Computed values

[r2SCAN+rVV10] ordered In₀.₁₂₅Ga₀.₈₇₅P₀.₇₅Sb₀.₂₅ [Pm], Ge_Sb (next to 3 Ga and 1 In), 1 of 4 replaced (remark: doubtful): substitution energy = 0.36 eV
[r2SCAN+D3(BJ)-ATM] Ba₃W₂O₉ [R-3c], Na_Ba, 1 of 6 replaced (remark: doubtful: it includes the strain energy of another functional's geometry): substitution energy = 5.61 eV
[HSE06] Ca₅Mg [P-6m2], Al_Mg, 1 of 4 replaced: substitution energy = -0.43 eV
[r2SCAN+SOC] Pd₆CuAs [C2/m], Zn_Cu, 1 of 4 replaced (remark: doubtful: it includes the strain energy of another functional's geometry): substitution energy = -0.73 eV
[MACE-MPA-0 (machine-learned potential)] ordered Sr₀.₁₂₅Ca₀.₈₇₅ [Fm-3m], Zr_Sr, 1 of 4 replaced: substitution energy = 1.52 eV
[TM] MgIn2Bi [P4/mmm], Tl substituting for In, 1 in 16 (remark: doubtful: it includes the strain energy of another functional's geometry): substitution energy = 0.04 eV
[PBEsol] Zr₂VCN₂ [P3m1], Mn_V, 1 of 4 replaced: substitution energy = 1.63 eV
[PBEsol] NbTi5C6 [P-3m1], Mg substituting for Ti (site 1 of 3), 1 in 20: substitution energy = 4.53 eV
[r2SCAN+rVV10] Mg₆TiO₈ [Fm-3m], Sb_Mg, 1 of 24 replaced: substitution energy = 7.93 eV
[PBEsol] NiHfP₂ [P4/nmm], Au_Ni, 1 of 8 replaced: substitution energy = 2.40 eV
[r2SCAN+D3(BJ)] Ba2CdAsBi [Cmc21], C substituting for As, 1 in 6: substitution energy = 5.00 eV
[PBEsol] ZrV₂ [P6₃/mmc], Mo_V (site 2 of 2), 1 of 24 replaced: substitution energy = -0.50 eV
[PBEsol] TiIrAu [C2/m], Ag_Ir, 1 of 12 replaced: substitution energy = 0.99 eV
[r2SCAN+SOC] ZrTaC₂ [P3m1], Hf_Ta (site 2 of 3), 1 of 9 replaced (remark: doubtful: it includes the strain energy of another functional's geometry): substitution energy = -0.88 eV
[r2SCAN+rVV10] Cu3VS2Te2 [Cmm2], Zn substituting for Cu (site 2 of 2), 1 in 12: substitution energy = 0.08 eV
[r²SCAN] Y₆As₅S [C2/m], La_Y (site 2 of 2), 1 of 18 replaced: substitution energy = 0.15 eV
[LDA] Ga₃BAs₄ [P1], Te_B, 1 of 4 replaced (remark: doubtful: it includes the strain energy of another functional's geometry): substitution energy = 0.87 eV
[MS-PBEl] TiMoC [R3m], Ta_Mo (site 2 of 2), 1 of 8 replaced (remark: doubtful: it includes the strain energy of another functional's geometry): substitution energy = -0.36 eV
[PBEsol] In₂AlPSb₂ [Cm], Mg_Al (next to 2 P and 2 Sb), 1 of 6 replaced: substitution energy = -0.18 eV
[HSE06] Mg₄La₂PdAu [Amm2], Pt_Au, 1 of 4 replaced (remark: doubtful: it includes the strain energy of another functional's geometry): substitution energy = -1.03 eV
[r2SCAN-L] TiCo₄Au [F-43m], vanadium substituting for Ti, 1 of 4 replaced (remark: doubtful: it includes the strain energy of another functional's geometry): substitution energy = 1.06 eV
[r²SCAN] BeZn3Te4 [P-4m2], Br substituting for Te (next to 2 Be and 2 Zn), 1 in 16: substitution energy = 1.40 eV
[HSE06+D3(BJ)] HfZr₂PtSe₈ [P2/m], Te_Se (next to 2 Pt and 1 Zr), 1 of 16 replaced (remark: doubtful: it includes the strain energy of another functional's geometry): substitution energy = 0.41 eV
[r²SCAN] BaI₂O₆ [C2/c], S_O (site 3 of 3), 1 of 24 replaced: substitution energy = 2.65 eV